Calculated properties

- alpha-quartz SiO2 [P3221]: r2SCAN (remark: doubtful: it includes the strain energy of another functional's geometry) relative total energy (Pna21 phase taken as zero) -5.14 meV atom⁻¹
- scandium oxide (Sc2O3) [R-3, no. 148]: rigid-ion Morse (force field) relative total energy (Pna21 phase taken as zero) 20.71 meV atom⁻¹
- ZnGeN2 [P3m1]: LDA (remark: doubtful: it includes the strain energy of another functional's geometry) relative total energy (Pna21 phase taken as zero) 197.5 meV atom⁻¹
- chalcopyrite MgSiN2 [I-42d]: CHGNet 0.3.0 (machine-learned potential) relative total energy (Pna21 phase taken as zero) 22.71 meV atom⁻¹